r2SCAN with HSE06 band edges run on Sr3W2O9 in C2/c, V on W's site (remark: further charges may be stable) finished: 300 K emission peak width (FWHM) for capture of a CBM electron by the 0 charge state = 0.80 eV